DFT results

r2SCAN+rVV10 run on Co4AlIn2Ge (space group Pmmm) finished: magnetization M = 0.34 Bohr magnetons per atom
LDA run on PtIrAl2 (space group No. 225) finished: calculated Eg = 0.00 eV
HSE06 run on Co2Al3 (space group No. 139) finished: magnetization M = 0.25 Bohr magnetons per atom
PBEsol run on SrCaMn4Ge4 (space group Cmmm) finished: magnetization M = 0.83 Bohr magnetons per atom